Crystal; Symmetry; Case; Method; Strain normal to the (001) plane [%]
RuNi2Pt2Pd; P4/mmm; +2% biaxial strain in the (001) plane; DFT-PBEsol; -2.622
GeO₄Si; P4̄2₁m; (001) in-plane biaxial strain of +0.8%; DFT-r2SCAN; -0.434
MgPdPt₄Sb; P4/mmm; (001) in-plane biaxial strain of -1.5%; DFT-r2SCAN; 1.880
Bi₃Ca₇O₂; I4/mmm; (001) in-plane biaxial strain of +1.6%; DFT-r2SCAN; -2.366